First-principles data

We ran HISS on an oxygen vacancy in hexagonal La$_{2}$O$_{3}$ (P$\bar{3}$m1) (O site with 6 La ligands, mean bond length 2.73 Å, net spin moment 0 μB when the charge is 0 and 1 μB when it is -1) (remark: one charge is never the lowest (negative U); the host itself traps this carrier about as well; this method missed its lab check) and found that its acceptor ionization energy (0/1-) is 5.73 eV and its (0/1-) charge transition level below the CBM is 0.17 eV.

We ran DD-RSH-CAM on a manganese interstitial defect in anatase TiO$_{2}$ (I4$_{1}$/amd) (remark: a lower state may be missing; less sure for a partly filled d or f shell; this method missed its lab check) and found that its (4+/3+) charge transition level above the VBM is 1.28 eV, its (4+/3+) charge transition level below the CBM is 3.38 eV, its (3+/1+) charge transition level above the VBM is 3.82 eV and its (3+/1+) charge transition level below the CBM is 0.84 eV.

We ran DFT-HSE06 on oxygen at the phosphorus position in zinc-blende GaP (remark: this method missed its lab check) and found that its (1+/0) charge transition level above the VBM is 1.40 eV, its donor ionization energy (1+/0) is 0.86 eV, its acceptor ionization energy (0/1-) is 1.67 eV and its (0/1-) charge transition level below the CBM is 0.59 eV. Measurements on GaP (F-43m) find a defect level above the valence band of 1.452 eV (for O, deep donor, O0/O+ transition, P site). Measurements on GaP (zincblende, F-43m) find a defect level below the conduction band of 0.896 eV (for O, donor).

We ran rev-vdW-DF2//r2SCAN+rVV10 on the reaction RuO4 → RuO3* + O* at a full inhibitor layer of butanoic acid (bound by nPrCOOH → C4H7O2* + ½ H2; 6.1 per nm²), less one molecule per cell, on pristine Cu(111) (simulation cell cross-section 1.48 nm²) (remark: not checked against measurements; the inhibitors move aside, over an unknown barrier) and found that its reaction energy from the separated reactants to the adsorbed products is -1.66 eV.

When BH on the (110) surface of tungsten is calculated with rev-vdW-DF2 (remark: this method missed its lab check), the energy of formation from BH$_{3}$(g) and H$_{2}$(g) is -1.94 eV.

We ran PBE0-D3(BJ)//ωB97X-D3(BJ) on cleavage of the SiFI–Cl bond in gas-phase SiFClI (remark: not checked against measurements) and found that its bond dissociation energy at 0 K is 3.00 eV.

We ran RPBE on rescaled r2SCAN geometries on a freestanding 1.12-nm-thick (110)-oriented thin film of Mo (Im$\bar{3}$m) (5-layer slab at 300 K, current in the [001] direction) (remark: not checked against measurements) and found that its width-normalised Sharvin conductance G$_{Sh}$/W is 19.8 G₀/nm, its conductance per unit cross-section in the ballistic limit is 1.37 ×10¹⁵ S/m², its ratio of ballistic conductance per cross-sectional area to that of the bulk is 1.10 and its σ/σ$_{bulk}$ in the constant relaxation time approximation with τ = τ$_{bulk}$ is 0.934.

When the gas-phase reaction SiCl4(PH3) → SiCl4 + PH3 is calculated with PBE0-D3(BJ) (remark: not checked against measurements; a ligand is only loosely held), the bond strength as the dissociation enthalpy at T = 298 K is 4.0 kJ/mol and the reaction entropy change at 298 K, 1 bar is 81 J/(mol K).

When a calcium interstitial defect in diamond cubic Si (Fd$\bar{3}$m) (lowest-energy configuration for each charge state) is calculated with DFT-HSE06 (remark: the spin is unsure), the (1+/0) charge transition level above the VBM is 1.13 eV, the linear pressure coefficient of ε(+1/0) − E$_{VBM}$ is -18 meV/GPa and the rate of change with pressure of E$_{C}$ − E$_{T}$ for the (+1/0) level is 0 meV/GPa.

We ran DFT-PBEsol on polar orthorhombic (Pca21) HfO2 with Si on 6.25% of the cation sites and Ce on 6.25% of the cation sites (stress-free, one quasi-random Hf28Si2Ce2O64 cell) (remark: not checked against measurements) and found that its polycrystalline bulk modulus in the Hill approximation is 176 GPa and its Hill-averaged shear modulus is 84 GPa.

We ran DFT (LDA) on wurtzite Al$_{0.67}$Sc$_{0.33}$N co-doped with Zn (2.08% of cation sites) and Si (2.08% of cation sites) (fully relaxed, single Al$_{30}$Sc$_{16}$SiZnN$_{48}$ SQS, single domain) (remark: the same calculation in r2SCAN+rVV10 missed its lab check) and found that its piezoelectric coefficient d$_{33}$ is 32.2 pm/V, its piezoelectric coefficient d$_{31}$ is -11.5 pm/V, its piezoelectric coefficient d$_{15}$ is -2.7 pm/V and its clamped-film piezoelectric coefficient d33,f along c is 15.17 pm/V.

When the gas-phase reaction ReF2 → ReF + F is calculated with ωB97M-V//PBE0-D3(BJ) (remark: a ground state's spin is unsure), the bond strength as the dissociation enthalpy at T = 298 K is 525.2 kJ/mol, the ΔG (298 K, 1 bar) is 487 kJ/mol, the ΔG (500 K, 1 bar) is 461 kJ/mol and the ΔG (700 K, 1 bar) is 434 kJ/mol.

We ran r2SCAN on r2SCAN+rVV10 geometries on an m-ZrO$_{2}$ (011) slab in vacuum (P21/c, 8 cation layers) (after adsorption of 3 HCl per 38 Å² on each of the two surfaces) (remark: not checked against measurements; sensitive to the arrangement of H) and found that its absolute value of the vacuum-level discontinuity across the film is 0.00 eV.

We ran r2SCAN+rVV10//rev-vdW-DF2 on the reaction (Cp)* → CHCHCHCHCH* on Rh(111) precovered with 4.0 CO per nm² (cell cross-section 1.01 nm^2) (remark: the same calculation in rev-vdW-DF2 missed its lab check on clean surfaces' barriers; the slab's lower magnetic state isn't used) and found that its reaction barrier measured from the adsorbed reactant is 1.18 eV, its reverse activation barrier from the adsorbed product is 0.72 eV and its change in apparent activation energy relative to the clean surface, both measured from the gas phase is -0.29 eV.

When the aqueous conversion of [Hf(C2H3O2)(OH)3(H2O)2] (distorted octahedral, singlet, ligand bound by 1 carboxyl O) to [Hf(C2H3O2)(OH)3(H2O)2] (pentagonal bipyramidal, singlet, ligand bound by 2 carboxyl O) (ligand, in any protonation state: acetate) is calculated with LC-ωPBE-D3(BJ)/SMD//B3LYP-D4 with no outer waters (remark: not checked against measurements), the standard ΔG at 25 °C is 11.0 kJ/mol.

When an O atom (bonded to H and C; donating an H bond to F) of intact adsorbed acetic acid on fluorinated monoclinic HfO2(-111), with 18.3 F per nm² (coverage 0.76 per nm²) is calculated with r2SCAN ΔSCF on r2SCAN+rVV10 geometries (remark: its lab check passed, but had no case like this; the surface is metastable, as it has a lower form; a bond of the surface opens), the E$_{B}$(O 1s) (adsorbate-free surface E$_{vac}$ = 0, calibrated to one experimental line) is 540.66 eV, the O 1s CLS relative to the substrate component is 2.83 eV, the O 1s XPS shift due to initial-state effects, measured from the substrate's own peak is 1.10 eV and the final-state contribution to the O 1s core-level shift relative to the substrate peak is 1.73 eV.

When the gas-phase dissociative ionization e⁻ + Si(NH2)(OMe) → Si(OMe)⁺ + NH2 + 2 e⁻ is calculated with CCSD(T)//ωB97X-D3(BJ) (remark: not checked against measurements), the 0 K thermochemical threshold energy is 10.65 eV.

When an O atom (bonded to 2 Zr at 2.00 to 2.20 Å and 1 W at 2.23 Å; 2.0 Å into the orthorhombic Hf0.5Zr0.5O2 from the electrode's outer plane that the polarization points towards) in a stack of W(001)/o-Hf$_{0.5}$Zr$_{0.5}$O$_{2}$/W(001) capacitor with an excess of 6.0 O/nm² is calculated with PBEsol ΔSCF on r2SCAN geometries (remark: atoms' shifts narrowly missed their lab check; one small model of the interface; the stack has a lower, rebuilt form; the oxide's binding energies are probably too high), the O 1s BE (vs. E$_{F}$, calibrated to one measured line) is 530.31 eV.

We ran RPBE//rev-vdW-DF2 on Ni4N (Pm-3m) (remark: only collinear orders in a small cell were searched) and found that its M$_{tot}$ per f.u. is 1.55 μ_B and its maximum magnetic moment on an individual atom is 0.67 μ_B.

We ran HSE06 on r2SCAN geometries on a Zn atom (bonded to 4 O; 3.54 Å from the defect) at an O vacancy (charge +2; the missing O was bonded to 1 In, 1 Ga and 2 Zn; nearest metals Zn at 2.1 Å, Zn at 2.1 Å, In at 2.4 Å, Ga at 2.6 Å and In at 3.0 Å) in amorphous oxide with a metal composition of In:Ga:Zn = 2:1:3 (remark: such values missed their lab check; a learned potential made the glass) and found that its ⁶⁷Zn quadrupole coupling constant (C_Q) is -6.4 MHz.

We ran transition-state theory on rev-vdW-DF2//r2SCAN+rVV10 on tricarbonyl(trimethylenemethane)ruthenium adsorbed on a full inhibitor layer of methanesulfonic acid (bound by MeSO3H → CH3SO3* + ½ H2; 5.7 per nm²), less one molecule per cell, on pristine Ru(0001) (simulation cell cross-section 1.57 nm²) (remark: not checked against measurements; with estimated vibrations) and found that its log10 of the molecular desorption rate constant in s⁻¹ at 150 °C is 12.3.

When an O atom (bonded to 1 In, 1 Ga and 1 Zn; 1.62 Å from the defect) at interstitial H (charge +1; as a hydroxyl; nearest metals Zn at 2.5 Å, In at 2.6 Å, In at 2.6 Å, In at 2.7 Å and Ga at 2.9 Å) in low-density a-InGaZnO$_{4}$ (ρ = 5.53 g/cm³) is calculated with LAK on r2SCAN geometries (remark: such values missed their lab check; a learned potential made the glass), the ¹⁷O quadrupolar coupling constant C_Q is 4.42 MHz.

When surface-bound CH$_{3}$CH$_{2}$CH$_{3}$ on silicon-terminated C54-TiSi$_{2}$(111) is calculated with detailed balance with unit sticking on optB88-vdW//rev-vdW-DF2 (remark: the same calculation in rev-vdW-DF2 missed its lab check on binding energies), the log10 of the rate constant for desorption in s⁻¹ at 200 °C is 11.5, the log10 of the rate constant for desorption in s⁻¹ at 300 °C is 12.0 and the log10 of the rate constant for desorption in s⁻¹ at 400 °C is 12.3.

When a neutral S atom on Si's site in H-covered Si(110) (1.25 nm² cell) is calculated with rev-vdW-DF2//r2SCAN+rVV10 (remark: r2SCAN+rVV10 missed its lab check; includes a rearrangement of the surface), the segregation energy from the 6th layer to the outermost layer, negative when segregation is favoured is -0.36 eV.